First-principles data

Calculations on the 121Sb Mössbauer spectrum of Nb6PtSb (space group Pm-3) with r²SCAN yield an isomer shift against InSb (Sb) of 3.09 mm/s and a quadrupole coupling (Sb) of 0.00 mm/s. Calculations on Sb-121 Mossbauer data on orthorhombic Na2ScSbS4 (space group Imma, orthorhombic) with r²SCAN yield an isomer shift against InSb (Sb) of -8.85 mm/s, a quadrupole coupling (Sb) of 0.93 mm/s, a field gradient Vzz (Sb) of -2.13 ×10²¹ V/m² and a field gradient's asymmetry (Sb) of 0.21. With r2SCAN+rVV10, we obtain for antimony-121 Mössbauer spectra of LiGeSbF$_{6}$ (space group P3) an isomer shift against InSb (Sb) of -6.28 mm/s, a quadrupole coupling (Sb) of 16.52 mm/s, a field gradient Vzz (Sb) of -37.7 ×10²¹ V/m² and a field gradient's asymmetry (Sb) of 0.00. With r²SCAN, we obtain for antimony-121 Mössbauer spectra of half-Heusler IrMnSb (space group F$\bar{4}$3m) an isomer shift against InSb (Sb) of 2.34 mm/s and a quadrupole coupling (Sb) of 0.00 mm/s. Calculations on antimony-121 Mössbauer spectra of GaK$_{2}$CsSb$_{2}$ (space group Ibam) with r2SCAN+rVV10 yield an isomer shift against InSb (Sb) of 0.47 mm/s, a quadrupole coupling (Sb) of 10.02 mm/s, a field gradient Vzz (Sb) of -22.9 ×10²¹ V/m² and a field gradient's asymmetry (Sb) of 0.64. With r²SCAN, we obtain for the 121Sb Mössbauer spectrum of Au2ZnSb (space group R-3m) an isomer shift against InSb (Sb) of -3.08 mm/s, a quadrupole coupling (Sb) of -3.68 mm/s, a field gradient Vzz (Sb) of 8.40 ×10²¹ V/m² and a field gradient's asymmetry (Sb) of 0.00. Calculations on antimony-121 Mössbauer spectra of NbTiSb (space group Pnma) with r²SCAN yield an isomer shift against InSb (Sb) of 2.29 mm/s, a quadrupole coupling (Sb) of -2.54 mm/s, a field gradient Vzz (Sb) of 5.79 ×10²¹ V/m² and a field gradient's asymmetry (Sb) of 0.88. Calculations on antimony-121 Mössbauer spectra of GaPd$_{9}$Sb$_{2}$ (space group P4/mmm) with r²SCAN yield an isomer shift against InSb (Sb) of 0.45 mm/s, a quadrupole coupling (Sb) of -0.97 mm/s, a field gradient Vzz (Sb) of 2.22 ×10²¹ V/m² and a field gradient's asymmetry (Sb) of 0.00.